Pt₂B(101̄1) [P6₃/mmc], 9.8 Å thick film by HSE06 (remark: doubtful: it includes the strain energy of another functional's geometry) => E_surf 1.1 J/m2
Sr2P2O7 [C2/m], (110) surface, 5.7 Å film by r2SCAN+D3(BJ)-ATM => E_surf 0.8 J/m2
Au₆HfMg₅(100) [C2/m], 20.9 Å thick film by LDA (remark: doubtful: it includes the strain energy of another functional's geometry) => E_surf 1.0 J/m2
RhRuZrMg(110) [F4̄3m], 4.5 Å thick film by HSE06 (remark: doubtful: it includes the strain energy of another functional's geometry) => E_surf 2.0 J/m2